Crystal & Symmetry & Method & Largest spin moment on one atom [μB] \\
\hline
NpCl3 & P6_3/m, No. 176 & HSEsol & 3.943 \\